Computed values

compound; method; remark; total activation energy for diffusion along [1-10] [eV]; total activation energy for diffusion along [11-4] [eV]; minimum activation energy over directions, referenced to bulk diffusion [eV]; activation energy of the triple product sδD_gb minus that of bulk diffusion (easiest direction) [eV]
H transport along the Σ9 (221) symmetric [1-10]-tilt grain boundary in face-centered cubic Cu; RPBE; the same calculation in r2SCAN missed its lab check; 0.15; 0.36; -0.16; -0.31